Computed values

r²SCAN predicts that Sc6Ru5Cu in Immm has an ε_1 at 633 nm of 0.88 and an absorptive part ε_2 of the complex permittivity for 633 nm light of 13.